Computed values

1. Tl2LaBiSe4 (space group P2/m): r2SCAN+rVV10 electron DOS effective mass 0.29 m_e, CB effective density of states at 300 K 4e+18 per cm³, energy offset of the second conduction band from the first 0.28 eV, m$_h$* 0.41 m_e, m$_h$* (DOS) 0.40 m_e, N$_v$ at 300 K 6.3e+18 per cm³
2. Rb$_2$KCeF$_6$ (space group P2$_1$/c): r2SCAN+U electron DOS effective mass 39 m_e, CB effective density of states at 300 K 6.1e+21 per cm³, spacing of the two lowest conduction bands in the spin channel of the CBM 0.00 eV, absolute energy difference between the majority- and minority-spin conduction band edges 0.03 eV, m$_h$* (DOS) 30 m_e, N$_v$ at 300 K 4.1e+21 per cm³